Calculated properties

When VReS2Te2 in P-6m2, hexagonal (-1.5% (0001) biaxial strain) is calculated with PBE+D3(BJ), the density of states N(E) averaged over approximately EF ± 0.2 eV is 0.494 states/eV per atom, the strain energy is 5.893 meV/atom and the mean in-plane stress (negative in compression) is -3.329 GPa.
When Sr2TiSnO6 in I4/m, tetragonal (-2.4% (001) biaxial strain) is calculated with optB88-vdW, the V/N is 12.6 Å3/atom.
We ran HSE06@PBE on Na4SnS4 (sodium tetrathiostannate) in P-42_1c, tetragonal and found that its theoretical E_gap is 3.04 eV. Experiment gives Na4SnS4 (tetragonal, second modification) a band gap of 3.25 eV.
When a nanosheet of GeBi2Se2Te2 (uniaxially strained in-plane by +1%, normal to a shortest lattice vector) is calculated with DFT-PBE, the average distance from each atom to its closest neighbor is 2.950 Å, the thickness between the outermost atoms is 10.81 Å, the minimum first-shell coordination distance d_min of Se is 2.900 Å, the maximum first-shell bond length around selenium is 3.298 Å and the in-plane strain perpendicular to the loading direction is -0.291 %.
When Au4CoAgSn6 in P3m1, trigonal is calculated with DFT-PBE, the density of states N(E) averaged over approximately EF ± 0.4 eV is 0.444 states/eV per atom.
When CuAu-ordered InGaSb2 in P-4m2 (+1.8% shear strain between [110] and [001]) is calculated with CHGNet 0.3.0 (machine-learned potential) (remark: without LO-TO splitting), the maximum zone-center phonon frequency (no LO-TO splitting) is 130 cm⁻¹.
We ran PET-MAD-S 1.6+D3(BJ) (machine-learned potential) on a sheet of Mo2SeS3 (+1.6% uniaxial strain along a shortest lattice vector, other dimensions held) and found that its strain energy is 2.926 meV/atom and its σ2D (uniaxial, tensile positive) is 1.935 N/m.
We ran PET-MAD-S 1.6+D3(BJ) (machine-learned potential) on Ga4Se3S in P-6m2, hexagonal and found that its V/N is 23.6 Å3/atom.
When MgZnGe2O6 in Cm, monoclinic is calculated with DFT-r2SCAN (remark: doubtful: it includes the strain energy of another functional's geometry), the formation energy per atom is -2.05 eV per atom.
When TaWRu2 in Pmmm, orthorhombic is calculated with DFT-PBE, the V/N is 15.5 Å3/atom.
We ran DFT-r2SCAN on Hf2TaSiO8 in P-4m2, tetragonal (1.5 GPa) and found that its density of states N(E) averaged over approximately EF ± 0.4 eV is 0.211 states/eV per atom.
When YNbO4 (yttrium niobate) in P2_1/c, monoclinic is calculated with DFT-PBE, the harmonic average of the effective mass of holes over crystal directions is 4.201 m_0.